First-principles data

Q: What does HSEsol give for tetragonal NaNdO2 in I41/amd (remark: not the ground state)?
A: The magnetic moment is 0.75 μB/atom.

Task: estimate the DFT (PBEsol) result for rhombohedral ScBi2FeO6 in R3 ((0001) biaxial strain, ε = +0.75%) (remark: not the ground state).
Answer: magnetic moment 0.50 μB/atom

Task: estimate the DFT (PBEsol) result for rhombohedral Mn2FeNbO6 in R3 (remark: not the ground state).
Answer: magnetic moment 1.10 μB/atom

Q: What does WC give for tetragonal TiNbO4 in I-4m2?
A: The magnetic moment is 0.08 μB/atom.

Task: estimate the r2SCAN meta-GGA result for rhombohedral LiFe6Ga4 in R-3m ((0001) biaxial strain, ε = -4.5%).
Answer: magnetic moment 1.12 μB/atom

Q: What does DFT (PBE) give for cubic Sc2NiSe4 in Fd-3m (remark: not the ground state)?
A: The magnetic moment is 0.23 μB/atom.

Q: What does mBJ give for rhombohedral nickel carbonate (NiCO3) in R-3c ((0001)-plane biaxial strain: +1%, cell clamped out of plane)?
A: The magnetic moment is 0.00 μB/atom.

Q: What does DFT (PBE) give for Fe2Ni5 in C2/m (+4.5% biaxial strain in the (001) plane, other dimensions held)?
A: The magnetic moment is 1.26 μB/atom.

Task: estimate the SCAN result for orthorhombic LaLuNi2O6 in Imm2 (AFM stacking of FM (110) layers).
Answer: magnetic moment 0.00 μB/atom

Q: What does PBE+U give for SbCoO3 in R3?
A: The magnetic moment is 0.00 μB/atom.

Task: estimate the WC result for cubic LiCNi3 in Pm-3m.
Answer: magnetic moment 0.00 μB/atom

Task: estimate the DFT-LDA result for 1T-chromium diselenide (+3% strain along the [11-20] axis, no transverse cell relaxation).
Answer: magnetic moment 0.75 μB/atom

Q: What does DFT (PBE) give for tetragonal NaLaVO4 in I4mm (+3.6% shear deformation between [001] and [100])?
A: The magnetic moment is 0.11 μB/atom.

Q: What does LDA (VWN) give for orthorhombic HfZrVN3 in Imm2 ((001) biaxial strain, ε = +2%)?
A: The magnetic moment is 0.15 μB/atom.

Q: What does r2SCAN meta-GGA give for monoclinic Sc3Fe2O7 in Cm?
A: The magnetic moment is 0.00 μB/atom.

Q: What does r2SCAN meta-GGA give for cubic Sn2FeTaO6 in Fm-3m (remark: not the ground state)?
A: The magnetic moment is 0.50 μB/atom.